{"formula": "CaMg3C4N8", "sg": "R-3m", "xc": "PBEsol", "V/N [Å3/atom]": 11.6}
{"formula": "MgZn₃Se₃Te", "sg": "#25", "xc": "LDA", "computed minimum direct band gap [eV]": 1.158}
{"formula": "TeP₂O₆F₂", "sg": "#147", "xc": "LDA", "computed minimum direct band gap [eV]": 3.876}
{"formula": "Ta₂HfMoP₄", "sg": "#156", "xc": "vdW-DF3-opt1", "average DOS within approximately ±0.2 eV of the Fermi level [states/eV per atom]": 0.274}